Calculated properties

| Compound | Method | Remark | Result |
|---|---|---|---|
| O-transfer step from adsorbed CC(O)CO to the Mo(111) surface, CC(O)CO* → CC(C)O* + O* | harmonic transition-state theory on optB88-vdW//rev-vdW-DF2 | the same calculation in rev-vdW-DF2 missed its lab check on barriers | log10 of the forward rate constant in s⁻¹ (200 °C) 4.8; log10 of the forward rate constant in s⁻¹ (300 °C) 6.3; log10 of the forward rate constant in s⁻¹ (400 °C) 7.3; log10 of the backward rate constant in s⁻¹ (300 °C, per site at unit coverages) -1.8 |
| cyclo[C(CHCH3)CHCH(O)CHCH]_ad + O_ad → cyclo[C(CCH3)CHCH(O)CHCH]_ad + OH_ad on the (10-11) surface of Ru | harmonic transition-state theory on r2SCAN+rVV10//rev-vdW-DF2 | the same calculation in rev-vdW-DF2 missed its lab check on barriers; a lower path, on which other bonds change too, may exist | log10 of the forward rate constant in s⁻¹ (200 °C, per site at unit coverages) -1.5; log10 of the forward rate constant in s⁻¹ (300 °C, per site at unit coverages) 1.1; log10 of the forward rate constant in s⁻¹ (400 °C, per site at unit coverages) 2.9; log10 of the backward rate constant in s⁻¹ (300 °C, per site at unit coverages) 3.4 |